## Al (space group Fm-3m), surface step with line direction [010] on the (100) plane, unreconstructed, one layer high, from the vicinal (701) surface with terraces 14.1 Å wide
r2SCAN+rVV10 on rescaled PBEsol geometries results
remark: such dipoles came out smaller than the few measured ones
step-induced dipole moment μ per edge repeat (μ > 0 lowers the work function): 0.094 D

## Ru (space group P63/mmc), step along [0001] on the (10-10) surface, unreconstructed, terrace ending in a close pair of planes, one layer high, from the vicinal (6-1-50) surface with terraces 14.8 Å wide, lowest-energy edge termination in PBEsol, whose least coordinated atom is Ru with 7 neighbours
r2SCAN+rVV10 on rescaled PBEsol geometries results
remark: run without spin, though a magnetic state lies lower; such dipoles came out smaller than the few measured ones
step-induced dipole moment μ per edge repeat (μ > 0 lowers the work function): 0.231 D

## Ir (space group Fm-3m), type A step (close-packed edge, {100}-type riser) between (111) terraces, unreconstructed, one layer high, from the vicinal (223) surface with terraces 11.0 Å wide
RPBE on rescaled PBEsol geometries results
remark: such dipoles came out smaller than the few measured ones
step-induced dipole moment μ per edge repeat (μ > 0 lowers the work function): 0.125 D

## Rh (space group Fm-3m), surface step with line direction [010] on the (100) plane, unreconstructed, one layer high, from the vicinal (301) surface with terraces 5.7 Å wide
RPBE on rescaled PBEsol geometries results
remark: such dipoles came out smaller than the few measured ones
step-induced dipole moment μ per edge repeat (μ > 0 lowers the work function): 0.222 D

## TiN (space group Fm-3m), open-type step running in the [11-2] direction on the (111) facet with nitrogen termination, unreconstructed, one layer high, from the vicinal (153) surface with terraces 4.5 Å wide, second lowest-energy edge termination in PBEsol at midway chemical potentials, whose least coordinated atom is N with 2 neighbours, stoichiometric
LDA on rescaled PBEsol geometries results
remark: such dipoles came out smaller than the few measured ones
step-induced dipole moment μ per edge repeat (μ > 0 lowers the work function): 0.764 D

## MoSi$_{2}$, surface step with line direction [001] on the (110) plane, C11b structure, unreconstructed, one layer high, from the vicinal (310) surface with terraces 4.5 Å wide
LDA on rescaled PBEsol geometries results
remark: such dipoles came out smaller than the few measured ones
step-induced dipole moment μ per edge repeat (μ > 0 lowers the work function): -0.371 D

## Al$_{3}$Sc, B step edge (close-packed, triangular microfacet) on the (111) face, L12 structure, unreconstructed, one layer high, from the vicinal (332) surface with terraces 13.3 Å wide, lowest-energy edge termination in PBEsol at midway chemical potentials, whose least coordinated atom is Al with 7 neighbours, with 0.33 fewer Sc atoms per period than the crystal and its terraces would have
LDA on rescaled PBEsol geometries results
remark: such dipoles came out smaller than the few measured ones
step-induced dipole moment μ per edge repeat (μ > 0 lowers the work function): 0.298 D

## Pb (space group Fm-3m), surface step with line direction [011] on the (100) plane, unreconstructed, one layer high, from the vicinal (9 -1 1) surface with terraces 15.7 Å wide
LDA on rescaled PBEsol geometries results
remark: rough, as it depends on the slab's thickness; such dipoles came out smaller than the few measured ones
step-induced dipole moment μ per edge repeat (μ > 0 lowers the work function): 0.030 D

## WSi2, step along [1-11] on the (110) surface, C11b structure, unreconstructed, one layer high, from the vicinal (2 1 -1) surface with terraces 5.9 Å wide, second lowest-energy edge termination in PBEsol at midway chemical potentials, whose least coordinated atom is Si with 5 neighbours, with 1 more Si atom per period than the crystal and its terraces would have
RPBE on rescaled PBEsol geometries results
remark: such dipoles came out smaller than the few measured ones
step-induced dipole moment μ per edge repeat (μ > 0 lowers the work function): -0.594 D

## Mo (space group Im-3m), surface step with line direction [1-10] on the (110) plane, unreconstructed, one layer high, from the vicinal (9 9 -2) surface with terraces 14.1 Å wide
PBEsol results
remark: such dipoles came out smaller than the few measured ones
step-induced dipole moment μ per edge repeat (μ > 0 lowers the work function): 0.348 D

## NiAl (space group Pm-3m), step along [1-11] on the (110) surface, unreconstructed, one layer high, from the vicinal (5 4 -1) surface with terraces 10.5 Å wide
LDA on rescaled PBEsol geometries results
remark: such dipoles came out smaller than the few measured ones
step-induced dipole moment μ per edge repeat (μ > 0 lowers the work function): 0.180 D

## CoSi$_{2}$, B step edge (close-packed, triangular microfacet) on the (111) face, fluorite structure, unreconstructed, terrace ending in a whole Si-Co-Si layer, one layer high, from the vicinal (110) surface with terraces 4.3 Å wide, third lowest-energy edge termination in PBEsol at midway chemical potentials, whose least coordinated atom is Co with 4 neighbours, with 1 fewer Si atom per period than the crystal and its terraces would have
PBEsol results
remark: such dipoles came out smaller than the few measured ones
step-induced dipole moment μ per edge repeat (μ > 0 lowers the work function): 0.353 D

## RuAl (space group Pm-3m), [011]-oriented step edge on the aluminum-terminated (100) face, unreconstructed, one layer high, from the vicinal (3 -1 1) surface with terraces 6.3 Å wide, second lowest-energy edge termination in PBEsol at midway chemical potentials, whose least coordinated atom is Al with 4 neighbours, with 1 more Al atom per period than the crystal and its terraces would have
PBEsol results
remark: such dipoles came out smaller than the few measured ones
step-induced dipole moment μ per edge repeat (μ > 0 lowers the work function): -0.568 D

## Cu (space group Fm-3m), B step edge (close-packed, triangular microfacet) on the (111) face, unreconstructed, one layer high, from the vicinal (775) surface with terraces 13.8 Å wide
PBEsol results
remark: such dipoles came out smaller than the few measured ones
step-induced dipole moment μ per edge repeat (μ > 0 lowers the work function): 0.137 D

## W (space group Im-3m), surface step with line direction [001] on the (110) plane, unreconstructed, one layer high, from the vicinal (210) surface with terraces 6.7 Å wide
r2SCAN+rVV10 on rescaled PBEsol geometries results
remark: such dipoles came out smaller than the few measured ones
step-induced dipole moment μ per edge repeat (μ > 0 lowers the work function): 0.337 D

## NiSi$_{2}$, [11-2]-oriented open step edge on the (111) face, fluorite structure, unreconstructed, terrace ending in a whole Si-Ni-Si layer, one layer high, from the vicinal (132) surface with terraces 7.6 Å wide, second lowest-energy edge termination in PBEsol at midway chemical potentials, whose least coordinated atom is Si with 5 neighbours, with 1 more Si atom per period than the crystal and its terraces would have
PBEsol results
remark: such dipoles came out smaller than the few measured ones
step-induced dipole moment μ per edge repeat (μ > 0 lowers the work function): -0.279 D